Simulation summary

Calculations on the (100) surface of SrAg2GaSi [I4mm] (6.7 Å film) with HSE06 (remark: doubtful: it includes the strain energy of another functional's geometry) yield a surface formation energy of 0.9 J/m^2.

Calculations on the (11-20) face of rhombohedral Zr2GaN [#160] (d_slab = 6.4 Å) with HISS (remark: doubtful: it includes the strain energy of another functional's geometry) yield a surface formation energy of 1.9 J/m^2.

Calculations on the (100) face of tetragonal Cs2SnBr4I2 [#139] (d_slab = 11.9 Å) with HSE06 yield a surface formation energy of 0.1 J/m^2.

Calculations on the (100) face of tetragonal ScZr2Ni2 [#127] (d_slab = 10.9 Å) with MACE-MPA-0 (machine-learned potential) yield a surface formation energy of 1.5 J/m^2.

With BEEF-vdW, we obtain for the (100) face of tetragonal Tl2ZnSnSe4 [#121] (d_slab = 12.0 Å) (remark: doubtful: it includes the strain energy of another functional's geometry) a surface formation energy of 0.2 J/m^2.

With vdW-DF2, we obtain for the (001) face of tetragonal YRu4P2 [#136] (d_slab = 3.7 Å) (remark: doubtful: it includes the strain energy of another functional's geometry) a surface formation energy of 1.6 J/m^2.

Calculations on the (101) surface of CaLa4N4 [I4/m] (8.9 Å film) with LDA (remark: doubtful: it includes the strain energy of another functional's geometry) yield a surface formation energy of 0.8 J/m^2.

With r2SCAN+D3(BJ), we obtain for the (100) face of monoclinic SrCa2Cu9 [#12] (d_slab = 4.2 Å) a surface formation energy of 1.3 J/m^2.

Calculations on the (110) face of orthorhombic Mg2Y3Au2AgIn [#38] (d_slab = 7.7 Å) with r2SCAN+D3(BJ)-ATM+SOC (remark: doubtful: it includes the strain energy of another functional's geometry) yield a surface formation energy of 1.4 J/m^2.

With HSE06, we obtain for the (10-10) surface of AuCu5 [P-62m] (15.6 Å film) (remark: doubtful: it includes the strain energy of another functional's geometry) a surface formation energy of 1.4 J/m^2.

Calculations on the (100) face of orthorhombic In2PAs [#31] (d_slab = 10.6 Å) with HSE06 yield a surface formation energy of 0.6 J/m^2.

With HSE06, we obtain for the (010) surface of TlSbO4 [Cmmm] (10.8 Å film) (remark: doubtful: it includes the strain energy of another functional's geometry) a surface formation energy of 0.4 J/m^2.